Simulation summary

According to rSCAN, Ru7Si4 (space group P-6m2) has a near-Fermi-level density of states (DOS, window half-width ≈ 0.4 eV) of 0.915 states/eV per atom.
According to PBEsol, Sb2AlAs3 (space group P3m1) has a mean nearest-neighbour (NN) spacing of 2.576 Å and a lattice constant a of 3.949 Å.
According to PBE, InGaAlP3 (space group P3m1) (+1% biaxial strain in the (0001) plane) (remark: doubtful: it includes the strain energy of another functional's geometry) has a strain energy Es of -5.308 meV/atom.
According to PET-OMAD-S (machine-learned potential), Ca6As2Cl3Br3 (space group Pmmm) has a volume of 27.5 Å^3/atom.
According to SevenNet-0+D3(BJ) (machine-learned potential), Bi4O4Cl3Br (space group Amm2) (biaxially strained by +3% in the (001) plane) has a volume of 19.2 Å^3/atom.
At the r2SCAN+rVV10 level, TiTaGeSi3 (space group C222) (biaxially strained by -4.5% in the (010) plane) shows a near-Fermi-level density of states (DOS, window half-width ≈ 0.4 eV) of 0.279 states/eV per atom, a strain energy Es of 102.2 meV/atom and a mean in-plane normal stress in the tension-positive convention of -26.78 GPa.
At the PBE level, Co3CAs (space group Cmcm) shows an enthalpy of formation of 0.01 eV/atom.
At the PBE level, HfZrGe2O8 (space group I-4) (at 10 GPa) shows a relative volume change of -4.234 %.
According to PBE, BaCu2As2 (space group I4/mmm) has an enthalpy of formation of -0.53 eV/atom.
According to PBE, 1T-HfS2 has a calculated smallest direct gap of 1.799 eV.
According to r2SCAN, cubic LaTiO3 (biaxially strained by -1.2% in the (001) plane) has a near-Fermi-level density of states (DOS, window half-width ≈ 0.2 eV) of 0.397 states/eV per atom, a strain energy Es of 3.768 meV/atom and a mean in-plane normal stress in the tension-positive convention of -4.365 GPa.
According to SevenNet-l3i5 (machine-learned potential), Cd7S3Se2Te2 (space group Imm2) has a lowest optical phonon frequency at Γ (imaginary shown as negative) of 24.09 cm^-1.
At the PBEsol level, CuAlO2 (space group P4mm) shows a near-Fermi-level density of states (DOS, window half-width ≈ 0.2 eV) of 0.289 states/eV per atom and a mean magnitude of the group velocity on the Fermi surface of 1.751 10⁵ m/s.
According to MACE-MPA-0 (machine-learned potential), CuGaSeTe (space group P4/mmm) has an isotropic shear modulus μ (Hill approximation) of 26.85 GPa, a Young's modulus (Voigt–Reuss–Hill average) of 69.38 GPa, an elastic constant C11 of 97.85 GPa, an elastic constant C12 of 57.26 GPa, an elastic constant C13 of 30.27 GPa and an elastic constant C33 of 79.77 GPa.
At the PBEsol level, MgCl2 (space group Pnnm) shows a static k value of 7.9.
According to PBE0, Zn3GeSSe2Te (space group Pm) has a calculated electronic band gap of 2.15 eV.
According to PBE, MoCo (space group P4/mmm) has a lattice constant a of 2.642 Å, a c of 11.49 Å, a calculated density of 9.626 g/cc, a mean nearest-neighbour (NN) spacing of 2.538 Å and a smallest separation between any molybdenum atom and another atom of 2.613 Å.
At the PET-MAD-S 1.6+D3(BJ) (machine-learned potential) level, Cd3STe2 (space group Cm) shows a volume of 31.1 Å^3/atom.
At the PBE level, Ti3Co3Ge2Si (space group P-62m) (+1% biaxial strain in the (0001) plane, other dimensions held) (remark: doubtful: the average over energy may be far from the value at the Fermi level itself, and can even change the other way) shows a near-Fermi-level density of states (DOS, window half-width ≈ 0.2 eV) of 0.868 states/eV per atom.
At the GLLB-SC level, SnSi2O6 (space group C2) (biaxially strained by +1.6% in the (001) plane) shows an electron effective mass m* of 0.65 m_e.
At the PW91 level, In3NAsSb (space group P3m1) (+1.6% biaxial strain in the (0001) plane) (remark: doubtful: it includes the strain energy of another functional's geometry) shows a strain energy Es of -4.866 meV/atom.
According to PBE, YCoS3 (space group Pm-3m) (remark: doubtful) has an electron spin polarization in an energy window around EF of -34.66 % and a highest spin moment of any atom of 0.293 μ_B.
At the MACE-MPA-0 (machine-learned potential) level, Hf2MnNi (space group P4/mmm) shows an isotropic shear modulus μ (Hill approximation) of 64.86 GPa, a Young's modulus (Voigt–Reuss–Hill average) of 167.3 GPa, an elastic constant C11 of 250.9 GPa, an elastic constant C12 of 85.11 GPa, an elastic constant C13 of 87.50 GPa and an elastic constant C33 of 184.9 GPa.
At the PBE+D3(BJ) level, InAlPAs (space group Pmm2) shows a volume of 24.0 Å^3/atom.